1. Pt-Cu-Zn compound Pt5Cu6Zn in Immm, (001) surface plane, 17.1 Å thick layer: DFT (PBEsol) work function Φ 5.31 eV
2. Ti-Nb-Mo-Co compound TiNb2Mo2Co in I4/mmm: r2SCAN+rVV10 near-Fermi-level density of states (DOS, window half-width ≈ 0.4 eV) 0.807 states/eV per atom, enthalpy of mixing ΔH_mix from the P4/mmm end members Ti3Mo2Co and Nb3Mo2Co -30.30 meV per atom